Calculated properties

With r2SCAN, we obtain for an In atom (neighbours O at 1.98, 2.05, 2.06, 2.25 and 2.32 Å; nearest metal Zn at 2.91 Å) in amorphous InGaZnO4 quenched at 3 K/ps (quenched structure 3, no defects) (remark: not checked against measurements; a learned potential made the glass) an initial-state In 1s binding energy relative to the average for indium in the defect-free film of -0.35 eV.